First-principles data

ordered RuBr1.5I1.5 (space group #38), selenium substitutional on iodine (site 2 of 2), 1/12 substitution by rev-vdW-DF2 (remark: doubtful: it includes the strain energy of another functional's geometry) -> substitution energy E_sub 0.43 eV
TiTaRu2 (space group #225), neutral hydrogen at an interstitial site, 32-atom simulation cell by r2SCAN meta-GGA (remark: doubtful) -> DOS near EF (about ±0.4 eV) 0.642 states/eV per atom
CoNiB (space group #46) by r2SCAN meta-GGA -> net magnetization 0.50 μB/atom
HfSnSi2O8 (space group #119) by r2SCAN meta-GGA -> computed widest DOS gap near the Fermi level EF 3.305 eV, computed HOMO-LUMO gap 3.305 eV